Relaxed structures from a DFT study of the reaction O-H* + Y(MeCp)3 → O-Y(MeCp)2* + MeCpH (first ligand exchange) on hydroxylated α-Al2O3(0001), with 15.3 bridging OH per nm²

They can include metastable forms, forms that only their symmetry keeps from distorting, and reference structures, such as a clean host or a free molecule. Many lattices were held, and may come from another functional. Learned potentials proposed many of the starting structures, and made any amorphous part.

A free molecule (18 C, 21 H and 1 Y atoms), relaxed in r2SCAN+rVV10:
40
pbc="F F F"
Y 0.583 -0.385 -0.149
C 1.525 1.904 0.817
C 0.838 1.331 1.922
C -0.371 1.899 2.597
C 1.57 0.193 2.322
C 2.676 0.039 1.458
C 2.659 1.114 0.535
H 1.23 2.809 0.302
H -0.089 2.664 3.329
H -1.051 2.377 1.885
H -0.931 1.13 3.135
H 1.304 -0.466 3.137
H 3.428 -0.738 1.519
H 3.385 1.293 -0.246
C 1.081 1.282 -2.237
C -0.325 1.186 -2.139
C -1.283 2.297 -1.841
C -0.679 -0.148 -2.477
C 0.5 -0.868 -2.759
C 1.595 0.016 -2.595
H 1.664 2.171 -2.041
H -0.824 3.071 -1.219
H -2.178 1.936 -1.324
H -1.622 2.783 -2.762
H -1.69 -0.529 -2.524
H 0.56 -1.908 -3.05
H 2.638 -0.225 -2.753
C -0.785 -1.793 1.638
C -1.635 -1.775 0.499
C -2.983 -1.129 0.417
C -1.014 -2.559 -0.497
C 0.219 -3.03 0.002
C 0.353 -2.57 1.335
H -0.996 -1.307 2.582
H -3.763 -1.794 0.804
H -3.252 -0.883 -0.613
H -3.031 -0.208 1.008
H -1.408 -2.74 -1.488
H 0.919 -3.665 -0.526
H 1.182 -2.777 1.998

A slab (49 Al, 18 C, 42 H, 84 O and 1 Y atoms), relaxed in r2SCAN+rVV10 with the first 35 atoms held:
194
Lattice="12.5758 0 0 -6.2879 10.891 0 0 0 27.5" pbc="T T F"
Al 0.001 0 6
Al 8.085 1.556 6
Al 3.594 3.112 6
Al -0.897 4.668 6
Al 7.187 6.224 6
Al 2.696 7.78 6
Al -1.796 9.335 6
O 11.002 0.59 6.137
O 1.299 1.069 6.137
O 3.871 1.453 6.137
O 6.511 2.146 6.137
O 9.383 2.625 6.137
O -0.621 3.009 6.137
O 2.019 3.702 6.137
O 4.892 4.181 6.137
O 7.464 4.565 6.137
O -2.472 5.258 6.137
O 0.401 5.737 6.137
O 2.972 6.121 6.137
O 5.612 6.814 6.137
O -4.091 7.293 6.137
O -1.519 7.677 6.137
O 1.121 8.369 6.137
O 3.994 8.848 6.137
O 6.565 9.233 6.137
O -3.37 9.925 6.137
O -0.498 10.404 6.137
O 2.074 10.789 6.137
Al 5.391 1.038 7.002
Al 0.899 2.594 7.002
Al 8.984 4.149 7.002
Al 4.492 5.705 7.002
Al 0.001 7.261 7.002
Al -4.491 8.817 7.002
Al 3.594 10.373 7.002
Al 2.695 0.518 7.279
Al 10.78 2.075 7.279
Al 6.29 3.631 7.279
Al 1.797 5.188 7.279
Al -2.693 6.742 7.279
Al 5.39 8.298 7.279
Al 0.899 9.855 7.279
O 4.274 0.07 8.282
O 6.786 0.56 8.277
O 9.599 0.931 8.278
O -0.215 1.621 8.278
O 2.295 2.116 8.28
O 5.105 2.488 8.28
O 7.871 3.176 8.279
O 10.383 3.669 8.276
O 0.616 4.042 8.279
O 3.378 4.736 8.278
O 5.891 5.226 8.276
O 8.703 5.598 8.276
O -1.114 6.292 8.276
O 1.4 6.784 8.276
O 4.21 7.155 8.278
O 6.972 7.843 8.28
O -3.094 8.339 8.275
O -0.283 8.713 8.276
O 2.48 9.402 8.279
O 4.991 9.893 8.275
O -4.775 10.267 8.278
Al 3.592 3.116 9.146
Al 7.193 6.218 9.149
Al 6.287 10.89 9.147
Al 8.087 1.553 9.151
Al -0.897 4.67 9.153
Al 2.696 7.78 9.152
Al -1.795 9.334 9.15
Al 5.385 1.04 9.608
Al 0.896 2.598 9.605
Al 8.99 4.145 9.608
Al 4.493 5.71 9.604
Al -0.002 7.266 9.608
Al -4.493 8.811 9.606
Al 3.588 10.371 9.608
O 8.358 0.122 10.461
O 11.185 0.469 10.466
O 1.104 0.964 10.468
O 3.859 1.685 10.469
O 6.696 2.035 10.461
O 9.201 2.516 10.467
O -0.62 3.218 10.463
O 2.208 3.603 10.469
O 4.709 4.08 10.459
O 7.469 4.785 10.455
O -2.278 5.136 10.463
O 0.213 5.634 10.451
O 2.977 6.348 10.46
O 5.802 6.693 10.466
O 8.306 7.181 10.461
O -1.522 7.906 10.457
O 1.307 8.262 10.462
O 3.809 8.742 10.461
O 6.561 9.447 10.459
O -3.191 9.814 10.461
O -0.69 10.303 10.463
Al 2.685 0.519 11.373
Al 10.785 2.065 11.394
Al 6.299 3.627 11.375
Al 1.797 5.219 11.385
Al -2.678 6.732 11.384
Al 5.391 8.277 11.389
Al 0.895 9.855 11.39
Al 8.068 1.573 11.719
Al 3.587 3.152 11.705
Al -0.892 4.67 11.724
Al 7.181 6.237 11.716
Al 2.678 7.813 11.723
Al -1.827 9.36 11.718
Al 6.252 10.867 11.712
O 4.052 0.015 12.601
O 6.927 0.453 12.596
H 4.822 0.613 12.6
O 9.608 1.096 12.568
O -0.434 1.483 12.646
H 0.406 1.959 12.639
O 2.376 2.07 12.603
O 5.113 2.661 12.555
O 7.669 3.096 12.623
O -2.013 3.541 12.612
H 8.425 3.71 12.641
O 0.658 4.321 12.59
O 6.063 5.098 12.605
O 8.721 5.759 12.561
O -1.308 6.204 12.604
O 1.542 6.693 12.581
H -0.547 6.811 12.634
O 4.213 7.324 12.566
O 6.771 7.753 12.619
O -2.94 8.221 12.609
H 7.53 8.361 12.647
O -0.287 8.896 12.565
O 2.267 9.331 12.624
O 5.137 9.748 12.608
O -4.763 10.45 12.555
O 3.188 4.654 12.656
H 3.933 5.282 12.666
H 3.012 9.957 12.655
H 1.083 3.487 12.815
H 6.492 4.778 13.405
H 1.826 6.334 13.427
H -2.538 7.931 13.433
H 7.278 0.189 13.451
H 9.769 1.355 13.476
H 2.706 1.825 13.476
H 5.261 2.931 13.463
H -1.647 3.318 13.474
H 8.895 6.003 13.471
H 4.339 7.63 13.467
H -0.109 9.122 13.479
H 5.512 9.474 13.45
H -4.582 10.626 13.48
H 5.091 6.077 14.447
H 4.208 1.359 14.488
H 0.369 5.4 14.647
H 0.411 2.746 14.971
H 2.78 7.241 15.281
H 1.259 0.816 15.544
C 4.135 1.744 15.498
C 4.732 6.144 15.467
H 7.161 4.836 15.613
C 0.53 4.893 15.588
H 6.039 2.886 15.703
H -3.863 10.379 15.673
C 0.55 3.481 15.756
C 3.521 6.753 15.903
C 2.046 0.386 16.176
C 5.13 2.511 16.154
Y 3.043 4.204 16.342
C 3.171 1.336 16.445
C 6.847 5.184 16.603
C 5.441 5.689 16.597
C 0.669 5.477 16.857
H 7.535 5.986 16.891
H 1.569 0.057 17.101
C 0.697 3.215 17.134
H 0.685 6.538 17.062
H 7.002 4.362 17.308
C 3.476 6.642 17.309
C 4.768 2.604 17.514
H 0.718 2.241 17.601
C 3.549 1.895 17.687
C 4.64 5.957 17.733
C 0.809 4.449 17.824
H 2.703 7.023 17.959
H 5.328 3.098 18.297
H 3.026 1.756 18.625
H 4.909 5.744 18.761
C 0.921 4.627 19.306
H 1.468 5.538 19.566
H 1.434 3.783 19.776
H -0.068 4.701 19.771

A slab (49 Al, 18 C, 42 H, 84 O and 1 Y atoms), relaxed in r2SCAN+rVV10 with the first 35 atoms held:
194
Lattice="12.5758 0 0 -6.2879 10.891 0 0 0 27.5" pbc="T T F"
Al 0.001 0 6
Al 8.085 1.556 6
Al 3.594 3.112 6
Al -0.897 4.668 6
Al 7.187 6.224 6
Al 2.696 7.78 6
Al -1.796 9.335 6
O 11.002 0.59 6.137
O 1.299 1.069 6.137
O 3.871 1.453 6.137
O 6.511 2.146 6.137
O 9.383 2.625 6.137
O -0.621 3.009 6.137
O 2.019 3.702 6.137
O 4.892 4.181 6.137
O 7.464 4.565 6.137
O -2.472 5.258 6.137
O 0.401 5.737 6.137
O 2.972 6.121 6.137
O 5.612 6.814 6.137
O -4.091 7.293 6.137
O -1.519 7.677 6.137
O 1.121 8.369 6.137
O 3.994 8.848 6.137
O 6.565 9.233 6.137
O -3.37 9.925 6.137
O -0.498 10.404 6.137
O 2.074 10.789 6.137
Al 5.391 1.038 7.002
Al 0.899 2.594 7.002
Al 8.984 4.149 7.002
Al 4.492 5.705 7.002
Al 0.001 7.261 7.002
Al -4.491 8.817 7.002
Al 3.594 10.373 7.002
Al 2.696 0.517 7.28
Al 10.778 2.074 7.278
Al 6.291 3.63 7.28
Al 1.797 5.188 7.276
Al -2.694 6.744 7.28
Al 5.392 8.297 7.279
Al 0.897 9.856 7.28
O 4.274 0.071 8.282
O 6.786 0.559 8.276
O 9.597 0.93 8.276
O -0.215 1.622 8.276
O 2.295 2.118 8.278
O 5.104 2.488 8.283
O 7.872 3.176 8.279
O 10.386 3.668 8.277
O 0.615 4.043 8.276
O 3.377 4.735 8.279
O 5.89 5.223 8.278
O 8.705 5.597 8.276
O -1.112 6.293 8.276
O 1.4 6.783 8.278
O 4.21 7.153 8.278
O 6.973 7.842 8.279
O -3.093 8.341 8.279
O -0.285 8.714 8.279
O 2.48 9.402 8.279
O 4.991 9.891 8.274
O -4.776 10.267 8.275
Al 3.594 3.115 9.148
Al -0.897 4.67 9.146
Al 2.697 7.781 9.147
Al -6.287 10.888 9.141
Al 8.085 1.552 9.153
Al 7.195 6.22 9.151
Al -1.802 9.342 9.16
Al 5.382 1.038 9.616
Al 0.898 2.582 9.591
Al 8.988 4.143 9.611
Al 4.499 5.7 9.602
Al -0.008 7.276 9.604
Al -4.484 8.819 9.615
Al 3.587 10.369 9.608
O 8.362 0.118 10.466
O 11.182 0.467 10.454
O 1.103 0.96 10.462
O 3.846 1.675 10.47
O 6.7 2.031 10.459
O 9.208 2.514 10.467
O -0.606 3.225 10.471
O 2.198 3.611 10.46
O 4.693 4.073 10.47
O 7.467 4.783 10.455
O -2.275 5.144 10.457
O 0.215 5.636 10.451
O 2.981 6.346 10.46
O 5.802 6.687 10.464
O 8.303 7.18 10.463
O -1.523 7.907 10.462
O 1.307 8.261 10.462
O 3.807 8.732 10.462
O 6.558 9.436 10.455
O -3.196 9.825 10.477
O -0.688 10.303 10.466
Al 1.805 5.229 11.335
Al 10.795 2.064 11.403
Al 6.293 3.624 11.384
Al -2.684 6.742 11.389
Al 5.388 8.261 11.386
Al 0.893 9.856 11.396
Al 2.666 0.557 11.467
Al 8.076 1.574 11.723
Al 3.572 3.076 11.708
Al -0.91 4.69 11.713
Al 7.183 6.232 11.72
Al 2.678 7.811 11.72
Al -1.834 9.372 11.723
Al 6.244 10.838 11.686
H 0.915 3.334 12.225
O 5.125 2.645 12.53
O 6.947 0.446 12.608
O 9.619 1.106 12.577
O -0.414 1.453 12.607
O 7.67 3.098 12.618
O -2 3.548 12.599
H 8.425 3.713 12.636
O 0.69 4.217 12.572
O 6.052 5.104 12.6
O 8.727 5.756 12.558
O -1.298 6.207 12.608
O 1.525 6.666 12.555
H -0.563 6.846 12.632
O 4.204 7.286 12.567
O 6.764 7.748 12.62
O -2.95 8.22 12.597
O -0.29 8.891 12.571
O 2.267 9.314 12.633
O 5.114 9.73 12.586
O -4.79 10.452 12.578
O -2.24 10.885 12.629
H 4.778 0.633 12.682
H 0.482 1.823 12.679
O 2.389 2.093 12.697
O 3.179 4.635 12.666
H 3.946 5.242 12.726
H 7.518 8.364 12.656
H 3.02 9.933 12.666
H 7.324 0.174 13.45
H 6.477 4.798 13.407
H 5.49 9.495 13.439
H 9.778 1.373 13.486
H 5.265 2.801 13.465
H -1.742 3.398 13.519
H 8.927 5.937 13.478
H 1.727 6.476 13.473
H 4.377 7.559 13.47
H -2.616 7.962 13.461
H -0.143 9.166 13.478
H -4.643 10.778 13.469
H -0.376 2.281 14.468
Y 2.115 3.462 14.452
H -0.543 5.018 14.62
H 5.363 4.284 14.88
H -3.434 10.004 14.892
H 4.542 0.716 14.979
H 6.743 8.795 15.03
H 5.999 1.71 15.091
H 6.472 10.544 15.115
C -0.232 2.897 15.351
C -0.361 4.328 15.438
C 4.536 3.977 15.504
C 5.072 1.437 15.608
C -5.599 9.699 15.615
C -4.116 9.908 15.731
C 4.257 2.656 15.922
H 3.59 5.939 16.013
C 3.607 4.859 16.113
H 5.359 0.924 16.532
C -0.257 2.396 16.678
C 3.133 2.728 16.788
C -0.475 4.647 16.804
C 2.756 4.083 16.927
H -0.153 1.354 16.964
H 4.68 8.471 17.011
C 6.508 9.593 17.037
C -3.793 9.916 17.041
H 4.461 10.22 16.997
H -0.582 5.649 17.207
H 2.66 1.889 17.282
C 5.081 9.412 17.406
H -2.796 10.044 17.448
H 1.923 4.446 17.508
C -0.408 3.466 17.569
C -4.993 9.728 17.846
H 4.948 9.403 18.489
H -5.014 9.706 18.93
C -0.403 3.37 19.063
H -0.683 2.366 19.393
H 0.585 3.583 19.49
H -1.105 4.077 19.514

A slab (49 Al, 18 C, 42 H, 84 O and 1 Y atoms), relaxed in r2SCAN+rVV10 with the first 35 atoms held:
194
Lattice="12.5758 0 0 -6.2879 10.891 0 0 0 27.5" pbc="T T F"
Al 0.001 0 6
Al 8.085 1.556 6
Al 3.594 3.112 6
Al -0.897 4.668 6
Al 7.187 6.224 6
Al 2.696 7.78 6
Al -1.796 9.335 6
O 11.002 0.59 6.137
O 1.299 1.069 6.137
O 3.871 1.453 6.137
O 6.511 2.146 6.137
O 9.383 2.625 6.137
O -0.621 3.009 6.137
O 2.019 3.702 6.137
O 4.892 4.181 6.137
O 7.464 4.565 6.137
O -2.472 5.258 6.137
O 0.401 5.737 6.137
O 2.972 6.121 6.137
O 5.612 6.814 6.137
O -4.091 7.293 6.137
O -1.519 7.677 6.137
O 1.121 8.369 6.137
O 3.994 8.848 6.137
O 6.565 9.233 6.137
O -3.37 9.925 6.137
O -0.498 10.404 6.137
O 2.074 10.789 6.137
Al 5.391 1.038 7.002
Al 0.899 2.594 7.002
Al 8.984 4.149 7.002
Al 4.492 5.705 7.002
Al 0.001 7.261 7.002
Al -4.491 8.817 7.002
Al 3.594 10.373 7.002
Al 2.694 0.519 7.278
Al 10.782 2.076 7.278
Al 6.288 3.633 7.28
Al 1.797 5.187 7.281
Al -2.695 6.741 7.278
Al 5.391 8.297 7.28
Al 0.899 9.854 7.278
O 4.279 0.066 8.279
O 6.788 0.558 8.28
O 9.597 0.93 8.276
O -0.216 1.623 8.275
O 2.297 2.115 8.275
O 5.106 2.487 8.281
O 7.868 3.179 8.278
O 10.382 3.673 8.273
O 0.616 4.044 8.271
O 3.378 4.736 8.284
O 5.888 5.225 8.28
O 8.698 5.598 8.276
O -1.113 6.295 8.275
O 1.399 6.787 8.278
O 4.209 7.157 8.282
O 6.97 7.843 8.279
O -3.095 8.334 8.273
O -0.282 8.717 8.281
O 2.48 9.402 8.284
O 4.99 9.893 8.277
O -4.773 10.266 8.272
Al 0.006 0 9.148
Al 8.087 1.561 9.139
Al -0.893 4.67 9.146
Al -1.804 9.329 9.146
Al 3.588 3.111 9.155
Al 7.187 6.22 9.156
Al 2.698 7.776 9.152
Al 5.379 1.047 9.599
Al 0.898 2.6 9.607
Al 8.988 4.158 9.608
Al 4.486 5.7 9.617
Al -0.003 7.256 9.61
Al -4.496 8.81 9.608
Al 3.604 10.373 9.602
O 1.105 0.961 10.45
O 9.213 2.516 10.447
O 0.22 5.627 10.446
O 6.561 9.454 10.45
O -3.185 9.811 10.449
O 8.368 0.12 10.464
O 11.189 0.48 10.459
O 3.858 1.669 10.46
O 6.702 2.023 10.471
O -0.618 3.239 10.454
O 2.203 3.594 10.464
O 4.71 4.06 10.469
O 7.464 4.785 10.462
O -2.283 5.156 10.453
O 2.966 6.353 10.471
O 5.795 6.695 10.468
O 8.296 7.182 10.464
O -1.514 7.914 10.461
O 1.304 8.271 10.471
O 3.8 8.75 10.48
O -0.687 10.316 10.478
Al 0.894 9.866 11.323
Al 2.663 0.504 11.373
Al 10.807 2.086 11.391
Al 6.299 3.623 11.386
Al 1.793 5.191 11.421
Al -2.699 6.747 11.399
Al 5.403 8.293 11.387
Al 12.545 0.021 11.716
Al 8.133 1.58 11.697
Al 3.567 3.127 11.72
Al -0.907 4.699 11.705
Al 7.161 6.227 11.733
Al 2.694 7.797 11.726
Al -1.817 9.357 11.717
O 9.639 1.088 12.547
O -1.276 6.257 12.531
O -4.789 10.423 12.549
O -0.414 1.547 12.613
O 2.43 1.996 12.581
O 5.119 2.573 12.567
O 7.678 3.082 12.594
O -2.043 3.566 12.588
O 0.615 4.242 12.584
O 3.172 4.644 12.617
O 6.026 5.079 12.594
O 8.698 5.775 12.582
O 1.531 6.719 12.578
O 4.222 7.34 12.571
O 6.765 7.756 12.622
O -2.929 8.232 12.593
O 2.249 9.36 12.642
O 5.153 9.766 12.599
O -2.28 10.858 12.61
O 6.992 0.447 12.651
H 4.551 0.761 12.705
H 6.195 1.01 12.65
H 0.343 2.159 12.655
H 8.414 3.718 12.659
H 3.915 5.268 12.675
H -0.141 7.987 12.666
H 7.53 8.359 12.651
O -0.251 8.965 12.655
H 3.024 9.961 12.655
H 5.587 9.456 13.402
H 9.774 1.328 13.468
H 2.679 1.804 13.49
H 5.236 2.762 13.516
H -1.712 3.314 13.456
H 0.697 4.55 13.493
H 6.316 4.819 13.474
H 8.847 6.031 13.497
H -1.442 6.194 13.495
H 1.585 6.529 13.522
H 4.395 7.538 13.493
H -2.611 8.025 13.485
H -4.59 10.635 13.463
H 6.731 2.019 14.387
Y 0.853 9.931 14.629
H 4.155 10.262 14.55
H 4.714 0.107 14.754
H 8.839 2.353 15.013
H -4.142 7.548 15.18
C 6.139 1.795 15.264
H -2.671 5.276 15.283
H -3.315 9.104 15.304
C 3.415 10.185 15.334
H 10.516 1.909 15.439
C -1.86 5.993 15.39
C 5.288 0.649 15.51
H -0.061 4.669 15.516
C -0.484 5.669 15.52
C -2.019 7.381 15.564
H 3.226 7.983 15.668
C -3.339 8.083 15.701
C 9.465 1.837 15.751
C 0.214 6.85 15.791
C -0.723 7.929 15.799
C 2.913 8.992 15.908
C 9.093 0.398 15.969
H 1.261 6.903 16.059
H -0.595 8.876 16.332
C 6.225 2.527 16.448
H 6.854 3.396 16.607
H 9.365 2.404 16.679
H -3.645 8.163 16.75
C 4.834 0.764 16.864
C 1.992 9.365 16.918
C 1.908 10.773 16.938
H -3.405 10.743 17.064
C 5.415 1.904 17.418
H 7.551 0.475 17.573
H 1.442 8.692 17.561
C -2.437 10.784 17.576
H -2.096 9.748 17.684
H 5.267 2.241 18.438
H 3.668 0.279 18.582

A slab (49 Al, 18 C, 42 H, 84 O and 1 Y atoms), relaxed in r2SCAN+rVV10 with the first 35 atoms held:
194
Lattice="12.5758 0 0 -6.2879 10.891 0 0 0 27.5" pbc="T T F"
Al 0.001 0 6
Al 8.085 1.556 6
Al 3.594 3.112 6
Al -0.897 4.668 6
Al 7.187 6.224 6
Al 2.696 7.78 6
Al -1.796 9.335 6
O 11.002 0.59 6.137
O 1.299 1.069 6.137
O 3.871 1.453 6.137
O 6.511 2.146 6.137
O 9.383 2.625 6.137
O -0.621 3.009 6.137
O 2.019 3.702 6.137
O 4.892 4.181 6.137
O 7.464 4.565 6.137
O -2.472 5.258 6.137
O 0.401 5.737 6.137
O 2.972 6.121 6.137
O 5.612 6.814 6.137
O -4.091 7.293 6.137
O -1.519 7.677 6.137
O 1.121 8.369 6.137
O 3.994 8.848 6.137
O 6.565 9.233 6.137
O -3.37 9.925 6.137
O -0.498 10.404 6.137
O 2.074 10.789 6.137
Al 5.391 1.038 7.002
Al 0.899 2.594 7.002
Al 8.984 4.149 7.002
Al 4.492 5.705 7.002
Al 0.001 7.261 7.002
Al -4.491 8.817 7.002
Al 3.594 10.373 7.002
Al 2.694 0.519 7.277
Al 10.782 2.076 7.279
Al 6.289 3.633 7.28
Al 1.797 5.186 7.281
Al -2.695 6.741 7.278
Al 5.392 8.297 7.279
Al 0.899 9.854 7.279
O 4.28 0.066 8.278
O 6.789 0.559 8.281
O 9.597 0.93 8.277
O -0.216 1.623 8.275
O 2.297 2.116 8.275
O 5.107 2.487 8.281
O 7.868 3.178 8.279
O 10.382 3.672 8.274
O 0.616 4.045 8.273
O 3.379 4.736 8.284
O 5.888 5.224 8.279
O 8.699 5.598 8.276
O -1.112 6.294 8.276
O 1.399 6.787 8.278
O 4.209 7.156 8.281
O 6.969 7.842 8.277
O -3.095 8.334 8.271
O -0.282 8.716 8.282
O 2.479 9.402 8.285
O 4.989 9.893 8.276
O -4.774 10.266 8.27
Al 0.005 -0.001 9.146
Al 8.087 1.561 9.144
Al -0.894 4.671 9.149
Al -1.805 9.329 9.145
Al 3.589 3.11 9.155
Al 7.188 6.22 9.156
Al 2.699 7.775 9.15
Al 5.381 1.046 9.6
Al 0.897 2.601 9.607
Al 8.989 4.157 9.61
Al 4.488 5.699 9.616
Al -0.004 7.258 9.61
Al -4.497 8.81 9.606
Al 3.603 10.375 9.603
O 1.104 0.961 10.447
O 6.561 9.454 10.446
O -3.185 9.81 10.442
O 8.366 0.118 10.468
O 11.19 0.48 10.459
O 3.859 1.67 10.457
O 6.702 2.02 10.476
O 9.212 2.515 10.451
O -0.616 3.241 10.456
O 2.203 3.596 10.464
O 4.71 4.06 10.471
O 7.463 4.784 10.461
O -2.282 5.156 10.455
O 0.221 5.632 10.452
O 2.969 6.352 10.469
O 5.795 6.694 10.467
O 8.294 7.181 10.46
O -1.515 7.913 10.461
O 1.304 8.267 10.475
O 3.802 8.75 10.477
O -0.685 10.314 10.479
Al 0.892 9.866 11.33
Al 2.661 0.504 11.366
Al 10.808 2.085 11.393
Al 6.3 3.622 11.388
Al 1.795 5.194 11.414
Al -2.703 6.747 11.401
Al 5.406 8.294 11.384
Al 12.546 0.022 11.716
Al 8.132 1.576 11.707
Al 3.566 3.126 11.72
Al -0.908 4.7 11.711
Al 7.16 6.227 11.732
Al 2.698 7.8 11.721
Al -1.821 9.353 11.715
O 9.645 1.086 12.548
O -1.28 6.256 12.54
O -4.785 10.424 12.543
H 4.565 0.766 12.644
O -0.411 1.548 12.611
O 2.429 1.997 12.578
O 5.117 2.573 12.572
O 7.678 3.084 12.596
O -2.042 3.566 12.591
O 0.62 4.245 12.584
O 3.174 4.648 12.617
O 6.024 5.08 12.594
O 8.697 5.776 12.578
O 1.543 6.721 12.596
O 4.224 7.341 12.573
O 6.767 7.758 12.618
O -2.937 8.234 12.589
H 7.536 8.356 12.643
O 2.251 9.357 12.64
O 5.158 9.766 12.598
O -2.276 10.866 12.591
O 7.005 0.444 12.677
H 6.215 1.012 12.717
H 0.349 2.155 12.654
H 8.414 3.721 12.661
H 3.925 5.265 12.666
H -0.148 7.977 12.66
O -0.253 8.955 12.651
H 3.018 9.968 12.656
H 5.6 9.458 13.396
H 9.783 1.312 13.472
H 2.682 1.788 13.483
H 5.222 2.769 13.52
H -1.715 3.308 13.459
H 0.719 4.538 13.494
H 6.322 4.823 13.473
H 8.858 6.038 13.49
H -1.448 6.206 13.503
H 1.734 6.485 13.509
H 4.397 7.559 13.49
H -2.644 8.03 13.494
H -4.573 10.607 13.459
H 6.747 2.207 14.494
H 4.831 0.184 14.574
Y 0.85 9.865 14.633
H 4.149 10.133 14.573
H 8.843 2.266 15.056
C 6.148 1.861 15.327
H -3.084 5.69 15.33
H -4.25 8.121 15.282
H -3.212 9.557 15.265
C 5.359 0.656 15.403
H 10.531 1.786 15.397
C -2.186 6.299 15.414
C 3.41 10.071 15.358
H -0.576 4.747 15.523
C -0.864 5.794 15.552
C -2.161 7.692 15.602
H 3.18 7.872 15.712
C -3.364 8.579 15.737
C 9.495 1.732 15.757
C -0.019 6.868 15.843
C -0.805 8.06 15.852
C 2.885 8.89 15.94
C 9.104 0.299 15.982
H 1.029 6.788 16.107
H -0.572 8.961 16.427
C 6.149 2.449 16.592
C 4.859 0.591 16.742
H 9.45 2.294 16.693
H -3.606 8.771 16.789
H 6.72 3.327 16.879
C 1.969 9.287 16.945
C 1.909 10.695 16.953
H -2.102 10.727 17.128
C 5.346 1.677 17.466
H 7.559 0.413 17.581
H 1.408 8.628 17.592
C 5.103 1.955 18.915
H 4.732 2.972 19.075
H 4.366 1.263 19.33
H 6.017 1.857 19.512
